formula  case  theory  remark  result
SiH2(NHtBu)2 adsorbed on bare hexagonal La2O3(0001)  coverage 0.83 × 10¹⁴ cm⁻², molecular state  r2SCAN+rVV10  -  shortest interfacial N-La bond, adsorbate N to substrate La 2.73 angstrom; shortest interfacial H-La bond, adsorbate H to substrate La 2.58 angstrom; shortest interfacial Si-O bond, adsorbate Si to substrate O 1.68 angstrom; maximum change in Si–H bond length upon adsorption 0.224 angstrom; maximum change in Si–N bond length upon adsorption 0.084 angstrom; maximum change in C–N bond length upon adsorption 0.016 angstrom
interstitial H near the Si(001)/Si4O5N2 interface  8.2 Å deep in the Si from interface 2, bonds to 2 Si at charge +1 vs. 1 Si at charge -1  TASK  one site in one model; a metastable level in HSE06; its depth differs with its charge; the same calculation in HSE06 missed its lab check  Et − Ev (0/-1), Si 0.65 eV
a-InZnO (In:Zn = 1:3)  nearest metal to an H on metal at interstitial H (charge -1)  HSE06 ΔSCF on r2SCAN geometries  not checked against measurements; a learned potential made the glass; some sites may ionize in a larger cell; some sites aren't minima in HSE06; some sites include a lasting rearrangement of the glass; most sites probably have a lower form  Zn 2p binding energy shift scatter (1σ, 26 sites where the selected atom is Zn) 0.26 eV
a-In–Ga–Zn–O with cation ratio In:Ga:Zn = 1:2:1  O atom (bonded to 1 In, 1 Ga and 1 Zn; 3.97 Å from the defect) at an O vacancy holding one H (charge +1; as H on metal; the missing O was bonded to 2 In and 1 Ga; nearest metals Ga at 1.9 Å, In at 2.3 Å, In at 2.3 Å, Zn at 3.0 Å and In at 3.7 Å)  HSE06 on r2SCAN geometries  such values missed their lab check; a learned potential made the glass  ¹⁷O quadrupole coupling constant (C_Q) 4.51 MHz